First-principles data

formula, symmetry, functional, result
Al₂BGdOs₂, "P4/mmm, #123", r²SCAN, ρλ along the worst axis 20.6 ×10⁻¹⁶ Ω m²; spin polarisation of the current 16 %
Ca₂Cu₃IrSn₄, "P4̄m2, #115", r²SCAN, ρλ along the worst axis 36.6 ×10⁻¹⁶ Ω m²